Simulation summary

According to SOGGA, CuAlSe2 (space group P42/m) (+2.25% equibiaxial strain in (001), other strain components zero) (remark: without LO-TO splitting) has a highest Γ-point phonon frequency of 430 cm^-1.

At the PET-OMat-S (machine-learned potential) level, V2PdC (space group R3m) (remark: without LO-TO splitting) shows a highest Γ-point phonon frequency of 718 cm^-1.

At the r²SCAN level, Rb2PdF5 (space group P4/mmm) (under an applied pressure of 5 GPa) (remark: without LO-TO splitting) shows a highest Γ-point phonon frequency of 570 cm^-1.

At the r²SCAN level, double perovskite Ba2ScNbO6 (remark: without LO-TO splitting) shows a highest Γ-point phonon frequency of 794 cm^-1.